r²SCAN run on amorphous In-Ga oxide (In:Ga = 1:5), O atom (bonded to 1 In and 2 Ga; 3.31 Å from the defect) at an O vacancy holding one H (charge +1; as H on metal; the missing O was bonded to 1 In and 2 Ga; nearest metals Ga at 1.7 Å, In at 2.2 Å, Ga at 2.8 Å, Ga at 3.0 Å and Ga at 3.3 Å) (remark: such values missed their lab check; a learned potential made the glass; includes a lasting rearrangement of the glass; the sign means little, as η is near 1) finished: C_Q (e²qQ/h) of ¹⁷O = 5.11 MHz, EFG tensor asymmetry = 0.91
HSE06 on r²SCAN geometries run on amorphous phase of In-Ga-Zn-O with 1:1:2 cation stoichiometry, O atom (bonded to 2 Ga and 1 Zn; 3.62 Å from the defect) at an O vacancy with one H 3.7 Å away (charge -1; as H on metal; the missing O was bonded to 2 Ga and 1 Zn; the metals nearest to the vacant site are Zn at 1.4 Å, In at 1.9 Å, Zn at 2.3 Å, Ga at 3.0 Å and Zn at 3.3 Å) (remark: such values missed their lab check; a learned potential made the glass; metals trap two of the electrons, and in HSE06 such forms are almost never as stable as charge +1) finished: C_Q (e²qQ/h) of ¹⁷O = 5.24 MHz
HSE06 on r²SCAN geometries run on amorphous Ga-Zn-O with Ga:Zn = 2:1, O atom (bonded to 2 Ga and 1 Zn; 2.72 Å from the defect) at an O vacancy holding one H (charge -1; as H on metal; the missing O was bonded to 2 Ga and 2 Zn; nearest metals Ga at 1.8 Å, Zn at 2.1 Å, Zn at 2.1 Å, Ga at 2.4 Å and Ga at 3.3 Å) (remark: such values missed their lab check; a learned potential made the glass; metals trap two of the electrons; includes a lasting rearrangement of the glass) finished: C_Q (e²qQ/h) of ¹⁷O = 5.32 MHz
HSE06 on r²SCAN geometries run on amorphous In-Zn-O with In:Zn = 1:2, O atom (bonded to 2 In and 2 Zn; to 2 In and 1 Zn without the defect; 3.63 Å from the defect) at an O vacancy with one H 4.2 Å away (charge -1; as H on metal; the missing O was bonded to 2 In and 2 Zn; the metals nearest to the vacant site are In at 1.6 Å, Zn at 2.0 Å, Zn at 2.5 Å, In at 3.1 Å and Zn at 3.3 Å) (remark: such values missed their lab check; a learned potential made the glass; it may ionize in a larger cell; metals trap two of the electrons, and in HSE06 such forms are almost never as stable as charge +1) finished: C_Q (e²qQ/h) of ¹⁷O = -3.22 MHz
LAK on r²SCAN geometries run on amorphous phase of In-Ga-Zn-O with 1:4:1 cation stoichiometry, O atom (bonded to 2 Ga and 1 Zn; to 3 Ga and 1 Zn without the defect; 3.45 Å from the defect) at interstitial H (charge -1; as a hydroxyl; nearest metals Ga at 2.5 Å, Ga at 2.5 Å, Ga at 2.7 Å, Ga at 2.9 Å and Zn at 2.9 Å) (remark: such values missed their lab check; a learned potential made the glass; metals trap two of the electrons, and in HSE06 such forms are almost never as stable as charge +1; includes a lasting rearrangement of the glass) finished: C_Q (e²qQ/h) of ¹⁷O = 3.97 MHz
LAK on r²SCAN geometries run on amorphous In-Ga-Zn oxide (In:Ga:Zn = 2:1:1), O atom (bonded to 2 In and 1 Ga at 1.86 to 2.19 Å), defect-free, quenched sample 8 (remark: such values missed their lab check; a learned potential made the glass) finished: C_Q (e²qQ/h) of ¹⁷O = 3.26 MHz
r²SCAN run on amorphous phase of In-Ga-Zn-O with 3:2:1 cation stoichiometry, O atom (neighbours Ga at 1.88 Å (which has 4 O), Ga at 2.01 Å (5 O), In at 2.13 Å (5 O), In at 2.48 Å (5 O); 3.34 Å from the defect) at an O vacancy holding one H (charge +1; as H on metal; the missing O was bonded to 1 In, 1 Ga and 2 Zn; nearest metals In at 2.0 Å, Zn at 2.1 Å, Zn at 2.3 Å, Ga at 2.5 Å and In at 3.6 Å) (remark: such values missed their lab check; a learned potential made the glass; includes a lasting rearrangement of the glass) finished: C_Q (e²qQ/h) of ¹⁷O = 3.01 MHz, EFG tensor asymmetry = 0.76
LAK on r²SCAN geometries run on amorphous phase of In-Ga-Zn-O with 3:1:1 cation stoichiometry, O atom (bonded to 1 Ga and 2 Zn at 1.81 to 1.91 Å), quenched sample no. 6, free of defects (remark: such values missed their lab check; a learned potential made the glass) finished: C_Q (e²qQ/h) of ¹⁷O = 4.83 MHz
LAK on r²SCAN geometries run on amorphous phase of In-Ga-Zn-O with 2:3:1 cation stoichiometry, O atom (bonded to 3 Ga at 1.86 to 1.89 Å), quenched sample no. 3, free of defects (remark: such values missed their lab check; a learned potential made the glass) finished: C_Q (e²qQ/h) of ¹⁷O = 4.86 MHz
r²SCAN run on amorphous phase of In-Ga-Zn-O with 1:3:2 cation stoichiometry, O atom (bonded to 1 In, 1 Ga and 1 Zn; 2.68 Å from the defect) at an O vacancy (charge +2; the missing O was bonded to 2 In, 1 Ga and 1 Zn; nearest metals Zn at 2.2 Å, In at 2.3 Å, In at 2.3 Å, Ga at 2.9 Å and Ga at 3.2 Å) (remark: such values missed their lab check; a learned potential made the glass) finished: C_Q (e²qQ/h) of ¹⁷O = 4.93 MHz, EFG tensor asymmetry = 0.60
r²SCAN run on amorphous In-Zn-O with In:Zn = 2:1, O atom (bonded to 4 In; 3.95 Å from the defect) at an O vacancy holding one H (charge -1; as H on metal; the missing O was bonded to 2 In and 2 Zn; nearest metals Zn at 2.1 Å, Zn at 2.2 Å, In at 2.5 Å, In at 2.5 Å and In at 3.2 Å) (remark: such values missed their lab check; a learned potential made the glass; the structure isn't a minimum in HSE06; it may ionize in a larger cell; metals trap two of the electrons, and in HSE06 such forms are almost never as stable as charge +1; includes a lasting rearrangement of the glass) finished: C_Q (e²qQ/h) of ¹⁷O = 3.82 MHz, EFG tensor asymmetry = 0.52
r²SCAN run on amorphous phase of In-Ga-Zn-O with 5:1:6 cation stoichiometry, O atom (neighbours Zn at 1.89 Å (which has 4 O), Ga at 1.95 Å (5 O), In at 2.14 Å (5 O); 2.35 Å from the defect) at interstitial H (charge -1; as H on metal; nearest metals Zn at 1.6 Å, In at 2.0 Å, Zn at 2.4 Å, Zn at 2.6 Å and Zn at 3.2 Å) (remark: such values missed their lab check; a learned potential made the glass; usually not the lowest form at this charge; includes a lasting rearrangement of the glass) finished: C_Q (e²qQ/h) of ¹⁷O = 4.01 MHz, EFG tensor asymmetry = 0.64